Calculated properties

crystal, symmetry, functional, result
Pt₆IrRh₅, "Immm, orthorhombic", r²SCAN, average Bader volume per Rh atom 13.4 Å^3; average Bader volume per Ir atom 14.9 Å^3; average Bader volume per Pt atom 15.4 Å^3
ZnMg₃₀CuO₃₂, "P4/mmm, tetragonal", HSE06, highest Cu on-site moment magnitude within atom-centered spheres 0.77 μB
La5Zn4Sn, P4/mmm, r²SCAN, single-crystal elastic constant C11 69.1 GPa; single-crystal elastic constant C12 38.7 GPa; single-crystal elastic constant C13 39.9 GPa; single-crystal elastic constant C33 73.7 GPa; single-crystal elastic constant C44 34.3 GPa; single-crystal elastic constant C66 32.9 GPa
Al₉Co₃Si, "P6₃/mmc, hexagonal", r²SCAN, formation enthalpy -0.33 eV/atom
ordered K₀.₅Na₁.₅ZnGe, "Pm, monoclinic", r²SCAN, magnitude of the Zn quadrupole coupling constant 40.1 MHz; maximum zinc nuclear quadrupole resonance (NQR) frequency 12.0 MHz
BaNiAl, P213, r²SCAN, Drude plasma energy ħΩ_p 2.77 eV; rms electron group velocity at E_F 3.28 ×10⁵ m/s; ρλ 22.5 ×10⁻¹⁶ Ω m²
Ga₄AgCa, "Cmcm, orthorhombic", r²SCAN, cell volume per atom 19.4 A^3/atom
CsIBr₆, "C2/m, monoclinic", r2SCAN+rVV10, nearest-neighbour Br–Br distance 2.39 Å; minimum iodine–bromine bond distance d_min 2.69 Å; minimum cesium–bromine bond distance d_min 3.58 Å
NbMgLa₂O₆, "P2₁/c, monoclinic", r²SCAN, electron occupation of the 2p subshell per oxygen atom 4.9; mean energy of the filled oxygen 2p states measured from the valence band edge -5.31 eV
K2TcF6, P-3m1, r²SCAN, energy above the convex hull 0.0 meV/atom; E_coh per atom 4.33 eV/atom; mass density 3.62 g/cm³
ZnFeSi4O10, P4/ncc, r2SCAN+U, largest sphere-integrated spin magnetisation 3.48 μB; energy of the lowest competing magnetic order relative to the lowest altermagnetic order -0.3 meV per magnetic atom
CoMnYP₂, "I4̄m2, tetragonal", r²SCAN, net spin moment 0.00 Bohr magnetons per atom
K₆P₆O₁₈·3H₂O, "P2₁/m, monoclinic", r²SCAN, mean Bader charge on potassium atoms 0.89 e; mean Bader charge on hydrogen atoms 0.61 e; mean Bader charge on phosphorus atoms 3.85 e; mean Bader charge on oxygen atoms -1.53 e
MnTl₃Rb₃Cl₈, "R3̄m, rhombohedral", r2SCAN+U+rVV10, magnitude of the spin contribution to the manganese magnetic moment in the presence of SOC 4.54 μB; net spin moment with SOC 5.00 μB per formula unit
RhNb₄Ta₄, "I4/mmm, tetragonal", r²SCAN, imaginary part of the interband dielectric function at 0.5 eV 126; imaginary part of the interband dielectric function at 0.75 eV 57; imaginary part of the interband dielectric function at 1 eV 45; imaginary part of the interband dielectric function at 1.25 eV 41; imaginary part of the interband dielectric function at 1.5 eV 38; imaginary part of the interband dielectric function at 2 eV 25
LaPdAuGa2, P4/nmm, r²SCAN, wavelength of the reflectance dip 400 nm; reflectivity at the bottom of the spectral dip 37 %